DFT results

second intermediate in the aqueous cleavage of the Si-O bond of Si(OH)3-OH by water, 4 further explicit waters, in pure water, associative path; at this point: adduct by B3LYP-D4/C-PCM → Si-O distance (bond to the leaving group) 1.903 Å
zinc-blende CdS (F-43m), vanadium on the Cd site by DD-RSH-CAM (remark: this method missed its lab check on levels) → zero phonon line (hole capture at charge 0) 1.91 eV, relaxation energy (hole capture at charge 0) 0.68 eV, mean phonon energy (hole capture at charge 0) 34 meV, lower bound on the Huang Rhys factor (hole capture at charge 0) 19.6, classical barrier to nonradiative capture (hole capture at charge 0) 0.56 eV, emission peak if radiative (hole capture at charge 0) 1.23 eV